DFT results

Task: estimate the SevenNet-0 (machine-learned potential) result for Zn3CdGe4N8 in P1.
Answer: shear modulus (Hill average) 75.10 GPa, Young's modulus (Hill average) 194.2 GPa, highest zone-centre vibration of the computed cell 731.3 cm⁻¹, energy of mixing from ZnGeN2 and CdGeN2 in the Pna21 structure 17.64 meV/atom, Poisson's ratio (Hill average) 0.293 and longitudinal speed of sound in a polycrystal 6.511 km/s

Task: estimate the HSE result for an O_N center (next to 4 Ti and 2 Zr) in ZrTi2MoN2 in P2/m (on 1 of 8 sublattice sites).
Answer: density of states within about 0.4 eV of the Fermi level 0.342 states/eV per atom

Task: estimate the mBEEF result for the (110) surface of MgMnAu2 in P4/mmm (6.8 Å film).
Answer: calculated band gap 0.0 eV

Task: estimate the MS2 result for F substituting for O in Al2CO in I-42d (1 in 8) (remark: doubtful: it includes the strain energy of another functional's geometry).
Answer: substitution energy 2.9 eV

Task: estimate the GGA-PBEsol result for the (110) facet of TiV5 in C2/m (14.5 Å slab).
Answer: surface energy 2.7 J/m2

Task: estimate the GGA-PBEsol result for a Nb_i⁰ center in Cs5Nb2S4Br9 in Immm (40-atom supercell).
Answer: net spin moment of the cell 1 μB and largest spin moment on one atom 0.242 μB

Task: estimate the TM result for a film with its surfaces parallel to the (100) planes of NbIr2Cu (t_film ≈ 8 Å, surface ∥ parent {110}_tet).
Answer: density of states within about 0.2 eV of the Fermi level 0.859 states/eV per atom

Task: estimate the r²SCAN result for RuNi8 in I4/mmm.
Answer: volume 11 Å³/atom